La₄FeCuO₈ (Cmmm, No. 65), under biaxial strain of +0.8% in the (010) plane; GGA-PBEsol; max. atomic spin moment ms: 2.674 μB; E_strained − E_unstrained: 1.604 meV atom⁻¹; average in-plane stress (σxx + σyy)/2 (tensile > 0): 2.456 GPa
Co₂ZrWO₈ (Amm2, No. 38); GGA-PBEsol (remark: not the ground state); max. atomic spin moment ms: 2.854 μB
chromium diselenide (CrSe₂) (P-3m1, No. 164); HSEsol; max. atomic spin moment ms: 2.923 μB
manganese sulfide (MnS) (Cmc2₁, No. 36); LAK; max. atomic spin moment ms: 4.295 μB [experiment: MnS (α, Fm-3m): ordered moment 5 μB (for Mn, low temperature, neutron diffraction)]
MnZrO3 (R3c); LDA; max. atomic spin moment ms: 4.532 μB
KLiMn₃O₆ (C2, No. 5), at 12 GPa; GGA-PBEsol; max. atomic spin moment ms: 3.363 μB
BaFe2As2O8 (R-3); r²SCAN; max. atomic spin moment ms: 3.660 μB
TiVO₃ (R3c, No. 161), fixed CrVO₃ cell; HSE; max. atomic spin moment ms: 1.307 μB